When B6InLa4Ni2 [R-3m] is calculated with r2SCAN, the wavelength (dip in reflectance) is 690 nm and the reflectance (dip in reflectance) is 48 %.

When Ge3Sr2 [Cmcm] is calculated with r2SCAN, the wavelength (dip in reflectance) is 520 nm and the reflectance (dip in reflectance) is 34 %.

When CuInY2 [P4/mmm] is calculated with r2SCAN, the wavelength (dip in reflectance) is 480 nm and the reflectance (dip in reflectance) is 48 %.

We ran r2SCAN on CN2S2Y6 [C2/m] and found that its wavelength (dip in reflectance) is 430 nm and its reflectance (dip in reflectance) is 21 %.

When AsPd4Sb3Sr2 [P-4m2] is calculated with r2SCAN, the wavelength (dip in reflectance) is 430 nm and the reflectance (dip in reflectance) is 22 %.

We ran r2SCAN on BaIn2LaMg2 [P-3m1] and found that its wavelength (dip in reflectance) is 700 nm and its reflectance (dip in reflectance) is 51 %.

When MgRh2Sb [Fm-3m] is calculated with r2SCAN, the wavelength (dip in reflectance) is 470 nm and the reflectance (dip in reflectance) is 38 %.

When Co2NiSi [I-4m2] is calculated with r2SCAN, the wavelength (dip in reflectance) is 720 nm and the reflectance (dip in reflectance) is 57 %.

When Ga3RuY2 [P63/mmc] is calculated with r2SCAN, the wavelength (dip in reflectance) is 410 nm and the reflectance (dip in reflectance) is 46 %.

When Zr3RuIr2Ga3 [P-62m] is calculated with r2SCAN, the wavelength (dip in reflectance) is 700 nm and the reflectance (dip in reflectance) is 39 %.

We ran r2SCAN on Ag4Mg3Sc [P4/mmm] and found that its wavelength (dip in reflectance) is 560 nm and its reflectance (dip in reflectance) is 63 %.

We ran r2SCAN on Pd4Sb3Sr2Y [P-4m2] and found that its wavelength (dip in reflectance) is 460 nm and its reflectance (dip in reflectance) is 35 %.

When Au4Mg2Rh [I4/mmm] is calculated with r2SCAN, the wavelength (dip in reflectance) is 550 nm and the reflectance (dip in reflectance) is 52 %.

When BaNiSi [P213] is calculated with r2SCAN, the wavelength (dip in reflectance) is 400 nm and the reflectance (dip in reflectance) is 35 %.

When CaMgGa6 [Pmm2] is calculated with r2SCAN, the wavelength (dip in reflectance) is 580 nm and the reflectance (dip in reflectance) is 67 %.

We ran r2SCAN on IrNiTa [P63/mmc] and found that its wavelength (dip in reflectance) is 580 nm and its reflectance (dip in reflectance) is 42 %.